DFT results

* defect chalcopyrite Ga2ZnTe4 (space group I-4): LDA volume 28.4 Å³/atom
* yttrium scandium oxide YScO3 (space group P3m1): HSEsol calculated bandgap energy 5.29 eV; vs measured: YScO3 (amorphous): band gap = 6.0 eV (film)
* LaCuOSe (space group P4/nmm), -2% biaxial strain in the (110) plane: PBE (remark: doubtful) mean in-plane stress (negative in compression) -2.617 GPa
* Ti6GaSb (space group P-6m2), at 7.5 GPa: LDA near-Fermi-level density of states (DOS, window half-width ≈ 0.2 eV) 0.987 states/eV per atom
* tungsten molybdenum sulfide WMoS4, isolated sheet: GFN1-xTB (tight binding) (remark: without LO-TO splitting) top zone-centre optical mode 433 cm-1
* TiSiO4 (space group P6_3mc): MACE-MPA-0 (machine-learned potential) lowest optical phonon frequency at Γ (imaginary shown as negative) -65.41 cm-1
* tin lead germanide SnPbGe2 (space group P-4m2): PBEsol calculated density 6.541 g/cm3, mean nearest-neighbour distance 2.675 Å, unit-cell edge length a 4.387 Å, c 6.216 Å, ⟨d⟩ from the Pb site to its 4 NNs 2.715 Å
* SnSb2Se2Te2 (space group R3m): LDA (remark: doubtful: the gap is so narrow that the bands may be crossed or inverted) calculated bandgap energy 0.14 eV
* InSc2B2N5 (space group R-3m): PET-OMat-S (machine-learned potential) lowest optical phonon frequency at Γ (imaginary shown as negative) -802.8 cm-1
* Pt2GeSi (space group Pmc2_1), ε_biax = +1.5% in the (001) plane: MACE-MPA-0 (machine-learned potential) volume 16.2 Å³/atom
* strontium zirconium niobium oxide Sr2ZrNbO6 (space group P4/mmm): SevenNet-0 (machine-learned potential) lowest optical phonon frequency at Γ (imaginary shown as negative) -38.65 cm-1
* ScB5As6 (space group Amm2): rev-vdW-DF2 formation energy 0.46 eV per atom
* Ga4Cl7 (space group R-3m), at 6 GPa: r2SCAN volume 21.8 Å³/atom
* cadmium copper tin oxide Cd3CuSn2O8 (space group Pm): PBEsol volume 12.4 Å³/atom
* InGaPAs (space group Pm): PW91 calculated min. direct gap 0.307 eV
* lead germanide PbGe5 (space group P2_1), ε_biax = -2% in the (001) plane: PBEsol (remark: doubtful) energy difference ΔE with respect to the unstrained lattice 6.867 meV atom⁻¹
* tantalum oxide Ta2O5 (space group Cmmm), ε_biax = -1.5% in the (010) plane: PBEsol hole conductivity effective mass (directional harmonic mean) 2.027 mₑ, energy difference ΔE with respect to the unstrained lattice 10.56 meV atom⁻¹, mean in-plane stress (negative in compression) -8.439 GPa
* Cu5ZnO6 (space group Amm2): r2SCAN near-Fermi-level density of states (DOS, window half-width ≈ 0.4 eV) 0.475 states/eV per atom
* MoLaMgRbO6 (space group F-43m): HSE06@PBE calculated bandgap energy 3.84 eV
* Sn2Si3 (space group Cm): PBEsol volume 25.3 Å³/atom
* indium gallium aluminum nitride In3Ga2AlN6 (space group Cm), -1% uniaxial strain parallel to [001]: PBE average electron effective mass 0.09 mₑ
* BaAl2HfO6 (space group P4/mmm): PBEsol volume 10.3 Å³/atom
* lead tin sulfide Pb3Sn2S5 (space group C2/m): r2SCAN formation energy -0.56 eV per atom
* indium scandium nitride InScN2 (space group P-4m2), keeping the GaScN2 lattice: HSE06 calculated bandgap energy 2.82 eV
* sodium silver oxide Na3AgO (space group Pm-3m): MACE-MPA-0 (machine-learned potential) volume 20.9 Å³/atom
* 4H-SnS2: SCAN (remark: doubtful: it includes the strain energy of another functional's geometry) formation energy -0.47 eV per atom; vs measured: SnS2 (P-3m1): formation enthalpy = -40 kcal/mol (298 K)
* titanium nitride TiN: r2SCAN near-Fermi-level density of states (DOS, window half-width ≈ 0.2 eV) 0.414 states/eV per atom, mean Fermi speed 7.198 10⁵ m/s
* indium gallium aluminum antimonide InGa2AlSb4 (space group Cm), at a pressure of 6 GPa: LDA calculated min. direct gap 0.335 eV
* strontium titanium tin oxide Sr2TiSnO6 (space group I4/m), ε_biax = -1.2% in the (001) plane: optB88-vdW energy difference ΔE with respect to the unstrained lattice 3.224 meV atom⁻¹, mean in-plane stress (negative in compression) -3.374 GPa
* Ga3InSb4 (space group P-43m): PBE+D3 calculated bandgap energy 0.00 eV; vs measured: Ga0.75In0.25Sb (alloy, F-43m): band gap = 0.5 eV (polycrystal, 300 K, electrical and optical)
* PdSeO3, sheet, -1.5% biaxial strain in its plane: r2SCAN conduction band minimum below the vacuum level 4.03 eV
* rhodplumsite (Pb2Rh3S2): LDA volume 18.3 Å³/atom